Crystal  System  Method  Remark  Result
reaction Co(EtCp)* → Co(cyclo[C(CHCH3)CHCHCHCH])* + H* on Co/Si-terminated CoSi2(110)  -  r2SCAN+rVV10//rev-vdW-DF2  the same calculation in rev-vdW-DF2 missed its lab check  energy barrier for the surface reaction from the adsorbed initial state 0.74 eV
amorphous mixed oxide of indium, gallium and zinc in the atomic proportions 1:2:1  O atom (bonded to 1 In, 1 Ga and 2 Zn; 3.76 Å from the defect) at an O vacancy holding one H (charge +1; as H on metal; the missing O was bonded to 1 In and 2 Zn; nearest metals Zn at 1.9 Å, In at 1.9 Å, Zn at 1.9 Å, Ga at 3.5 Å and Ga at 3.7 Å)  HSE06 on r2SCAN geometries  such values missed their lab check; a learned potential made the glass; includes a lasting rearrangement of the glass; the sign means little, as η is near 1  NQCC C_Q for ¹⁷O -1.17 MHz